First-principles data

At the mBJ level, Zn3NaKO4 (space group Cm) ((001)-plane biaxial strain: +2.25%) shows a theoretical direct band gap of 3.120 eV.

At the HSE06 level, YMgNaI6 (space group P312) shows a theoretical direct band gap of 3.966 eV.